non-crystalline Al2O3 carrying 7.2 OH per nm² of surface, Br atom (bonded to Ti; one of 2 alike) of intact adsorbed TiBr4, θ = 0.90 nm⁻² by r2SCAN+rVV10 (remark: one small patch, and a learned potential made the glass; the surface is metastable, as it has a lower form; partly dissociated, with a bond stretched by over 18%; a bond of the surface opens) → d_Br-Ti 2.45 Å, z coordinate relative to the highest non-hydrogen atom of the slab without adsorbate 2.2 Å